According to r²SCAN, the Mössbauer hyperfine parameters of 119Sn in YNiSn₂ in Cmcm has a site-averaged isomer shift δ_IS (CaSnO₃ or SnO₂ reference) of 1.69 mm/s. According to r²SCAN, CaMn₂AsN in Cmcm has an elastic modulus c11 of 141 GPa, an elastic modulus c12 of 34.0 GPa, an elastic modulus c13 of 47.0 GPa, an elastic modulus c22 of 120 GPa, an elastic modulus c23 of 41.6 GPa and an elastic modulus c33 of 164 GPa.